ScPtSn in Pnma / r²SCAN / solar absorptance of a flat surface 49 % / plasmonic FOM (−Re ε/Im ε) at 633 nm 0.00 / reflectivity at 633 nm 42 %
Zr2BBr2 in P-3m1 / r²SCAN / solar absorptance of a flat surface 64 % / plasmonic FOM (−Re ε/Im ε) at 633 nm 0.00 / reflectivity at 633 nm 34 % / daylight transmittance at a film thickness of 10 nm 71 %
Ca2InN in Cmcm / r²SCAN+rVV10 / solar absorptance of a flat surface 52 % / plasmonic FOM (−Re ε/Im ε) at 1550 nm 0.85 / reflectivity at 1550 nm 62 % / daylight transmittance at a film thickness of 10 nm 41 % / difference in reflectivity between polarization directions at a wavelength of 1550 nm 53 points / ratio of the second-largest to the largest principal plasma energy 0.69
LiOsB in P4/nmm / r²SCAN+rVV10 / solar absorptance of a flat surface 61 % / plasmonic FOM (−Re ε/Im ε) at 633 nm 0.00 / reflectivity at 633 nm 22 % / daylight transmittance at a film thickness of 10 nm 53 % / difference in reflectivity between polarization directions at a wavelength of 633 nm 12 points / ratio of the second-largest to the largest principal plasma energy 1
ScAu2In in Fm-3m / r²SCAN / solar absorptance of a flat surface 35 % / plasmonic FOM (−Re ε/Im ε) at 633 nm 0.66 / reflectivity at 633 nm 65 % / daylight transmittance at a film thickness of 10 nm 32 % / difference in reflectivity between polarization directions at a wavelength of 633 nm 0 points / ratio of the second-largest to the largest principal plasma energy 1
Zr3Os2Pt in P-3m1 / r²SCAN / solar absorptance of a flat surface 41 % / plasmonic FOM (−Re ε/Im ε) at 633 nm 0.00 / reflectivity at 633 nm 47 % / daylight transmittance at a film thickness of 10 nm 28 % / difference in reflectivity between polarization directions at a wavelength of 633 nm 1 points / mean imaginary relative permittivity ε″ due to interband transitions in the 800–2500 nm range 49.7
SrPdGe3 in I4mm / r²SCAN / solar absorptance of a flat surface 41 % / plasmonic FOM (−Re ε/Im ε) at 532 nm 0.00 / reflectivity at 532 nm 47 % / daylight transmittance at a film thickness of 10 nm 31 % / difference in reflectivity between polarization directions at a wavelength of 532 nm 4 points
Y3H4Cl2 in P-3m1 / r²SCAN+rVV10 / solar absorptance of a flat surface 66 % / plasmonic FOM (−Re ε/Im ε) at 633 nm 0.00 / reflectivity at 633 nm 38 %